{"compound": "Cd3HgO4", "space_group": "Pmn21", "method": "GAM", "remark": "doubtful: it includes the strain energy of another functional's geometry", "ΔE_f [eV/atom]": -0.7}
{"compound": "TaTiW (11-20)", "space_group": "P3m1", "system": "6.8 Å film", "method": "r²SCAN", "work function [eV]": 4.7}
{"compound": "Al2BaMg6", "space_group": "P4/mmm", "method": "BLYP", "mean density of states in a window of roughly ±0.4 eV centred on E_F [states/eV per atom]": 0.454}
{"compound": "Bi2Sb4SeTe8", "space_group": "Cm", "system": "sheet, 2 layers", "method": "rev-vdW-DF2", "remark": "doubtful", "E_vac − E_VBM [eV]": 5.0}
{"compound": "AgO4PZn", "space_group": "I-4", "system": "Si_P defect, 1 in 5", "method": "GGA-PBEsol", "ΔE_sub [eV]": 0.5}
{"compound": "Co2AlGe", "space_group": "P4/mmm", "system": "neutral Al vacancy, 32-atom cell", "method": "r²SCAN", "mean density of states in a window of roughly ±0.4 eV centred on E_F [states/eV per atom]": 0.452}
{"compound": "Ti4Mn4Co4SnGe3", "space_group": "P-43m", "method": "BLYP", "remark": "doubtful: it includes the strain energy of another functional's geometry", "mixing energy relative to TiMnCoGe and TiMnCoSn in the F-43m structure [meV atom⁻¹]": 13.28}
{"compound": "HKSe3 (001)", "space_group": "P-1", "system": "18.9 Å film", "method": "HSEsol", "E_vac − E_CBM [eV]": 3.8}
{"compound": "AgGaSe4Zn2", "space_group": "I-42m", "system": "P_Se defect, 1 in 16", "method": "vdW-DF-C09", "remark": "doubtful: it includes the strain energy of another functional's geometry", "ΔE_sub [eV]": 1.6}
{"compound": "CmAs (001)", "space_group": "Fm-3m", "system": "14.5 Å film", "method": "r²SCAN", "magnetization M [μB per atom]": 3.5}
{"compound": "BeAg2SnSe4", "space_group": "I-4", "system": "Cl substituting for Se, 1 in 16", "method": "r²SCAN", "theoretical occupied-unoccupied gap [eV]": 0.314}
{"compound": "HfSnTe4", "space_group": "P3m1", "system": "In_Sn defect, 1 in 4", "method": "rev-vdW-DF2", "mean density of states in a window of roughly ±0.4 eV centred on E_F [states/eV per atom]": 0.429}
{"compound": "YZnAsO", "space_group": "R-3m", "system": "(11-20) surface, 7.8 Å film", "method": "SevenNet-0 (machine-learned potential)", "specific surface energy [J/m2]": 0.7}
{"compound": "HgTe3Zn2", "space_group": "Imm2", "method": "Stillinger-Weber (force field)", "remark": "without LO-TO splitting", "maximum zone-center phonon frequency (no LO-TO splitting) [cm⁻¹]": 271}
{"compound": "CrO5P", "space_group": "Cc", "system": "neutral P_Cr defect, 28-atom cell", "method": "GGA-PBEsol", "net magnetic moment of the simulation cell (spin only) [Bohr magnetons]": 3, "maximum local spin moment [Bohr magnetons]": 0.805}
{"compound": "In2N6Sc3Y", "space_group": "P3m1", "system": "O_N defect (site 1 of 6), 1 in 24", "method": "r²SCAN", "remark": "doubtful", "ΔE_sub [eV]": -2.9}